At the r2SCAN+rVV10 level, amorphous Te0.8Si0.14Sb0.06 (remark: a learned potential made the glass) shows a density of 5.194 g/cm³, a Young's modulus of 18.0 GPa, an average CN of 2.46, an average distance between bonded atoms of 2.704 Å and a ΔE_form of 0.0599 eV atom⁻¹.
According to r2SCAN+rVV10, amorphous Te0.64S0.26Ge0.1 (remark: a learned potential made the glass) has a density of 4.862 g/cm³, a Young's modulus of 17.9 GPa, an average CN of 2.33, an average distance between bonded atoms of 2.592 Å and a ΔE_form of 0.0114 eV atom⁻¹.
According to r2SCAN+rVV10, amorphous In69Zn23Ge8 oxide (remark: a learned potential made the glass) has a density of 6.457 g/cm³, a Young's modulus of 97.6 GPa, a mean cationic coordination number ⟨CN⟩ of 5.23, an average distance between bonded atoms of 2.102 Å and a ΔE_form of -1.73 eV atom⁻¹.
At the r2SCAN+rVV10 level, amorphous InSnOx (In:Sn = 85:15) (remark: a learned potential made the glass) shows a density of 6.937 g/cm³, a Young's modulus of 114 GPa, a mean cationic coordination number ⟨CN⟩ of 5.80, an average distance between bonded atoms of 2.153 Å and a ΔE_form of -1.79 eV atom⁻¹.
At the r²SCAN level, amorphous Ni-Si (20 at.% Si, balance Ni) (remark: a learned potential made the glass) shows a density of 8.112 g/cm³, an average CN of 12.2, an average distance between bonded atoms of 2.465 Å and a ΔE_form of -0.230 eV atom⁻¹.
According to r²SCAN, a-W₄₀Al₂₃Mo₂₂B₁₅ (remark: a learned potential made the glass) has a density of 11.84 g/cm³, an average CN of 12.1, an average distance between bonded atoms of 2.740 Å and a ΔE_form of 0.0929 eV atom⁻¹.
According to r2SCAN+rVV10, amorphous Sn0.52In0.38Si0.1O1.81 (remark: a learned potential made the glass) has a density of 6.299 g/cm³, a Young's modulus of 113 GPa, a mean cationic coordination number ⟨CN⟩ of 5.66, an average distance between bonded atoms of 2.072 Å and a ΔE_form of -1.89 eV atom⁻¹.
According to r2SCAN+rVV10, amorphous Zr0.79La0.13Hf0.08O1.94 (remark: a learned potential made the glass) has a density of 5.972 g/cm³, a Young's modulus of 139 GPa, a mean cationic coordination number ⟨CN⟩ of 6.68, an average distance between bonded atoms of 2.190 Å and a ΔE_form of -3.69 eV atom⁻¹.
According to r2SCAN+rVV10, amorphous aluminum lanthanum oxynitride (Al0.54La0.46O1.206N0.196) (remark: a learned potential made the glass) has a density of 4.860 g/cm³, a Young's modulus of 94.0 GPa, a mean cationic coordination number ⟨CN⟩ of 5.34, an average distance between bonded atoms of 2.220 Å and a ΔE_form of -3.16 eV atom⁻¹.
According to r2SCAN+rVV10, amorphous Te0.5As0.27Ge0.18Sb0.05 (remark: a learned potential made the glass) has a density of 5.394 g/cm³, a Young's modulus of 22.5 GPa, an average CN of 2.72, an average distance between bonded atoms of 2.643 Å and a ΔE_form of 0.0710 eV atom⁻¹.
At the r2SCAN+rVV10 level, amorphous Si78Al22 oxynitride with 68% N (remark: a learned potential made the glass) shows a density of 2.929 g/cm³, a Young's modulus of 202 GPa, a mean cationic coordination number ⟨CN⟩ of 4.05, an average distance between bonded atoms of 1.749 Å and a ΔE_form of -1.65 eV atom⁻¹.
At the r2SCAN+rVV10 level, amorphous Te0.65Si0.35 (remark: a learned potential made the glass) shows a density of 4.367 g/cm³, a Young's modulus of 17.9 GPa, an average CN of 2.71, an average distance between bonded atoms of 2.535 Å and a ΔE_form of 0.0230 eV atom⁻¹.
According to r2SCAN+rVV10, amorphous Y0.94Nb0.06O1.56 (remark: a learned potential made the glass) has a density of 5.096 g/cm³, a Young's modulus of 120 GPa, a mean cationic coordination number ⟨CN⟩ of 6.14, an average distance between bonded atoms of 2.269 Å and a ΔE_form of -3.76 eV atom⁻¹.
At the r2SCAN+rVV10 level, amorphous As0.39Te0.31Sb0.17In0.13 (remark: a learned potential made the glass) shows a density of 5.663 g/cm³, a Young's modulus of 27.7 GPa, an average CN of 3.04, an average distance between bonded atoms of 2.730 Å and a ΔE_form of -0.00993 eV atom⁻¹.
According to r2SCAN+rVV10, amorphous In44Ga28Sn15Si13 oxide (remark: a learned potential made the glass) has a density of 5.785 g/cm³, a Young's modulus of 99.2 GPa, a mean cationic coordination number ⟨CN⟩ of 5.13, an average distance between bonded atoms of 2.020 Å and a ΔE_form of -2.00 eV atom⁻¹.
According to r²SCAN, amorphous Co41B27Fe17Nb15 (remark: a learned potential made the glass) has a density of 7.959 g/cm³, an average CN of 11.8, an average distance between bonded atoms of 2.458 Å and a ΔE_form of -0.0825 eV atom⁻¹.
According to r2SCAN+rVV10, amorphous Hf0.68Zr0.19Si0.13Ox (remark: a learned potential made the glass) has a density of 7.827 g/cm³, a Young's modulus of 138 GPa, a mean cationic coordination number ⟨CN⟩ of 6.16, an average distance between bonded atoms of 2.074 Å and a ΔE_form of -3.60 eV atom⁻¹.
At the r2SCAN+rVV10 level, amorphous Hf0.9Ge0.05Te0.05Ox (remark: a learned potential made the glass) shows a density of 9.045 g/cm³, a Young's modulus of 142 GPa, a mean cationic coordination number ⟨CN⟩ of 6.27, an average distance between bonded atoms of 2.089 Å and a ΔE_form of -3.49 eV atom⁻¹.
At the r2SCAN+rVV10 level, amorphous La0.51Ti0.27Zr0.22O1.75 (remark: a learned potential made the glass) shows a density of 5.502 g/cm³, a Young's modulus of 92.0 GPa, a mean cationic coordination number ⟨CN⟩ of 6.45, an average distance between bonded atoms of 2.294 Å and a ΔE_form of -3.64 eV atom⁻¹.
At the r2SCAN+rVV10 level, amorphous zirconium hafnium oxynitride (Zr0.64Hf0.36O1.128N0.581) (remark: a learned potential made the glass) shows a density of 7.120 g/cm³, a Young's modulus of 149 GPa, a mean cationic coordination number ⟨CN⟩ of 6.09, an average distance between bonded atoms of 2.144 Å and a ΔE_form of -2.95 eV atom⁻¹.
At the r2SCAN+rVV10 level, amorphous Zr45Sc29Ta19Mg7 oxide (remark: a learned potential made the glass) shows a density of 5.649 g/cm³, a Young's modulus of 139 GPa, a mean cationic coordination number ⟨CN⟩ of 6.26, an average distance between bonded atoms of 2.100 Å and a ΔE_form of -3.54 eV atom⁻¹.
At the r2SCAN+rVV10 level, amorphous aluminum hafnium oxynitride (Al0.77Hf0.23O1.135N0.32) (remark: a learned potential made the glass) shows a density of 4.996 g/cm³, a Young's modulus of 161 GPa, a mean cationic coordination number ⟨CN⟩ of 4.76, an average distance between bonded atoms of 1.915 Å and a ΔE_form of -2.87 eV atom⁻¹.
At the r2SCAN+rVV10 level, amorphous Hf70Mg30 oxide (remark: a learned potential made the glass) shows a density of 8.111 g/cm³, a Young's modulus of 142 GPa, a mean cationic coordination number ⟨CN⟩ of 5.98, an average distance between bonded atoms of 2.083 Å and a ΔE_form of -3.55 eV atom⁻¹.
At the r²SCAN level, amorphous Co0.46Fe0.37B0.17 (remark: a learned potential made the glass) shows a density of 7.942 g/cm³, an average CN of 12.3, an average distance between bonded atoms of 2.460 Å and a ΔE_form of 0.0154 eV atom⁻¹.
According to a learned potential, amorphous Te0.585As0.27Ge0.08S0.065 has a density of 5.181 g/cm³, an atomic density of 30.36 atoms/nm³ and a mean coordination number (MCN) of 2.564.
According to r2SCAN+rVV10, amorphous Te0.85Se0.1Sb0.05 (remark: a learned potential made the glass) has a density of 5.670 g/cm³, a Young's modulus of 19.0 GPa, an average CN of 2.30, an average distance between bonded atoms of 2.818 Å and a ΔE_form of 0.0991 eV atom⁻¹.
At the r2SCAN+rVV10 level, amorphous aluminum hafnium lanthanum oxynitride (Al0.38Hf0.36La0.26O1.222N0.305) (remark: a learned potential made the glass) shows a density of 6.557 g/cm³, a Young's modulus of 117 GPa, a mean cationic coordination number ⟨CN⟩ of 5.55, an average distance between bonded atoms of 2.157 Å and a ΔE_form of -3.11 eV atom⁻¹.
At the r2SCAN+rVV10 level, amorphous silicon aluminum oxynitride (Si0.77Al0.23O0.736N0.766) (remark: a learned potential made the glass) shows a density of 2.898 g/cm³, a Young's modulus of 169 GPa, a mean cationic coordination number ⟨CN⟩ of 4.06, an average distance between bonded atoms of 1.733 Å and a ΔE_form of -1.95 eV atom⁻¹.
According to r2SCAN+rVV10, amorphous Ta0.62Hf0.38O2.31 (remark: a learned potential made the glass) has a density of 8.111 g/cm³, a Young's modulus of 105 GPa, a mean cationic coordination number ⟨CN⟩ of 5.91, an average distance between bonded atoms of 2.020 Å and a ΔE_form of -3.25 eV atom⁻¹.
At the r2SCAN+rVV10 level, amorphous Te0.52As0.26Ge0.22 (remark: a learned potential made the glass) shows a density of 5.294 g/cm³, a Young's modulus of 22.8 GPa, an average CN of 2.73, an average distance between bonded atoms of 2.614 Å and a ΔE_form of 0.0725 eV atom⁻¹.
At the r2SCAN+rVV10 level, amorphous silicon aluminum boron oxynitride (Si0.42Al0.3B0.28O1.352N0.239) (remark: a learned potential made the glass) shows a density of 2.374 g/cm³, a Young's modulus of 79.4 GPa, a mean cationic coordination number ⟨CN⟩ of 3.75, an average distance between bonded atoms of 1.634 Å and a ΔE_form of -2.57 eV atom⁻¹.
At the r2SCAN+rVV10 level, amorphous Ta0.54Ti0.36Bi0.1O2.22 (remark: a learned potential made the glass) shows a density of 6.812 g/cm³, a Young's modulus of 93.3 GPa, a mean cationic coordination number ⟨CN⟩ of 5.69, an average distance between bonded atoms of 1.995 Å and a ΔE_form of -3.00 eV atom⁻¹.